| Formula | Space group | Method | Result |
|---|---|---|---|
| Al₇CuY₂ | P4mm | r²SCAN | maximum ρλ over the transport axes 25.9 ×10⁻¹⁶ Ω m² |
| PdHf₂Ge₂ | C2/m | r²SCAN | mean imaginary dielectric constant ε₂ due to interband transitions at wavelengths of 800 to 2500 nm 30 |
| MnNbPdSe4 | Cm | r²SCAN | incompressibility 47 GPa |
| Au₅Er₂F₂₁ | P1̄ | r²SCAN | hole mass 9° off the a-axis 25 m₀; hole mass 15° off [011̄] 28 m₀; hole mass 13° off [011] 46 m₀ |
| AuNiYSi₂ | I4̄m2 | r²SCAN | maximum ρλ over the transport axes 15.9 ×10⁻¹⁶ Ω m² |
| C₁₀H₉NO₃S | P1̄ | r2SCAN+rVV10 | S quadrupolar coupling magnitude 9.42 MHz; highest NQR transition frequency for S 4.75 MHz |
| FrEuCl3 | P4/mbm | r2SCAN+rVV10 | formation energy -2.6 eV/atom |
| bismuth oxide (Bi₂O₃) | R3̄c | r2SCAN + SOC | valence-band spin-splitting energy 0.00 meV; VB spin-splitting coefficient α 0.00 eV Å; conduction-band spin splitting 0.00 meV; conduction-band spin-splitting constant α 0.00 eV Å |